First-principles data

- ScHfRuNi (F-43m), Mn substituting for Ru, 1 in 8: r2SCAN D(E) averaged from about 0.4 eV below to about 0.4 eV above EF 0.612 states/eV per atom
- monoclinic Zr₇C₃N₄ (Cm), neutral zirconium vacancy defect (site 1 of 7), supercell of 42 atoms: r2SCAN D(E) averaged from about 0.4 eV below to about 0.4 eV above EF 0.234 states/eV per atom
- tetragonal Mg₅Pd₄Ni (P4/mmm), platinum-for-palladium substitution (next to 8 Mg, 1 Ni and 5 Pd), 1 of 16 replaced: PBEsol D(E) averaged from about 0.4 eV below to about 0.4 eV above EF 0.330 states/eV per atom
- tetragonal Ta₂Se (P4/nmm), boron-for-selenium substitution, 1 of 8 replaced: HSE12s D(E) averaged from about 0.4 eV below to about 0.4 eV above EF 0.353 states/eV per atom